Calculated properties

With PBEsol, we obtain for a Fe₂Co₃(0001) slab (No. 166) (8.1 Å slab) a surface energy per unit area of 2.99 J/m^2.